Task: estimate the AM05+U result for NpF<sub>3</sub> (space group No. 194) (remark: doubtful).
Answer: electronic DOS in a window of about ±0.2 eV centered on the Fermi energy 1.323 states/eV per atom and spin polarization P close to the Fermi level 100 %

Task: estimate the rSCAN result for La3AgN3 (space group P4/mmm, tetragonal).
Answer: electronic DOS in a window of about ±0.2 eV centered on the Fermi energy 0.304 states/eV per atom

Task: estimate the SevenNet-l3i5 (machine-learned potential) result for CaZn<sub>2</sub>O<sub>3</sub> (space group No. 71) (remark: without LO-TO splitting).
Answer: maximum zone-center phonon frequency (no LO-TO splitting) 577 1/cm

Q: What does r²SCAN+SOC give for Ag<sub>3</sub>CuSe<sub>2</sub> (space group No. 155) ((11-20) biaxial strain, ε = -1%)?
A: The E<sub>strained</sub> − E<sub>unstrained</sub> is 1.141 meV atom⁻¹ and the mean in-plane stress (negative in compression) is -0.878 GPa.

Task: estimate the PET-OMat-S (machine-learned potential) result for CrFe<sub>2</sub>Ru (space group No. 99) (remark: not the ground state).
Answer: lowest optical-branch frequency at the BZ center (negative for an imaginary mode) 153.0 1/cm

Task: estimate the r²SCAN+D3(BJ) result for Bi<sub>4</sub>S<sub>3</sub>Te<sub>3</sub> (space group No. 8).
Answer: cell parameter a 7.265 Å, unit-cell edge length b 4.194 Å, lattice parameter c 19.98 Å, mass density 7.226 g/cm^3, mean nearest-neighbour (NN) spacing 2.955 Å and β (conventional cell) 96.96 degrees

Task: estimate the DFT-LDA result for CuHg<sub>2</sub>GaS<sub>4</sub> (space group No. 39) (remark: doubtful: it includes the strain energy of another functional's geometry).
Answer: total energy with respect to the I-4-ordered phase 9.133 meV atom⁻¹

Q: What does hybrid DFT (HSE06) give for LiCdInSe<sub>3</sub> (space group No. 8) ((010) biaxial strain, ε = +3%)?
A: The average electron effective mass is 0.18 m_0.

Task: estimate the DFT (r2SCAN) result for Ga3BN3P (space group Cm) (at 9 GPa).
Answer: cell parameter a 11.74 Å, unit-cell edge length b 3.138 Å, lattice parameter c 5.512 Å, mass density 5.402 g/cm^3 and mean nearest-neighbour (NN) spacing 1.806 Å

Q: What does DFT-LDA give for double perovskite Ba2CoMoO6?
A: The magnetization M is 0.30 μB per atom.

Q: What does DFT (PBEsol) give for Ba<sub>2</sub>La<sub>2</sub>Cu<sub>2</sub>Se<sub>3</sub>S<sub>3</sub> (space group No. 6) ((001) biaxial strain, ε = +1.5%)?
A: The E<sub>strained</sub> − E<sub>unstrained</sub> is 3.790 meV atom⁻¹ and the mean in-plane stress (negative in compression) is 1.519 GPa.

Q: What does r²SCAN+rVV10 give for TaNb<sub>2</sub>WC<sub>4</sub> (space group No. 160)?
A: The mean atomic volume is 10.9 Å^3/atom.

Q: What does hybrid DFT (HSE06) give for BaAgAuSiTe<sub>3</sub>Se (space group No. 1)?
A: The average electron effective mass is 0.38 m_0.

Task: estimate the rev-vdW-DF2 result for W<sub>2</sub>Ru<sub>3</sub>Ni (space group No. 8).
Answer: computed band gap E<sub>g</sub> 0.00 eV

Q: What does hybrid DFT (HSE06) give for BaPd<sub>2</sub>Sb<sub>2</sub> (space group No. 12) (under an applied pressure of 3 GPa)?
A: The electronic DOS in a window of about ±0.2 eV centered on the Fermi energy is 0.343 states/eV per atom.

Task: estimate the SCAN result for CoCu<sub>4</sub>Al<sub>7</sub> (space group No. 35) (under an applied pressure of 16 GPa).
Answer: electronic DOS in a window of about ±0.4 eV centered on the Fermi energy 0.351 states/eV per atom